{"compound": "Ir(CH2CHCH2)2(CH2CCH2) dissociation into Ir(CH2CHCH2)2 and CH2CCH2 on the Si-terminated (011) surface of IrSi (lattice axes b < a < c)", "method": "optB88-vdW//rev-vdW-DF2", "remark": "this method puts whole depositions too far uphill", "energy of reaction with all species adsorbed separately [eV]": 0.09}
{"compound": "clean (100)-oriented TiN surface", "system": "reaction Mo(NtBu)2(NMe2)2 → Mo(NtBu)2(NMe2)* + NMe2* (Mo(NtBu)2(NMe2)2 = bis(tert-butylimido)bis(dimethylamido)molybdenum) at a full inhibitor layer of ethanol (bound by EtOH → C2H5O* + ½ H2; 6.7 per nm²), less one molecule per cell,, 1.78 nm² cell", "method": "rev-vdW-DF2//r2SCAN+rVV10", "remark": "not checked against measurements; a product has no bond to the surface, and might desorb", "reaction energy to the adsorbed products, relative to the separated reactants [eV]": 0.84}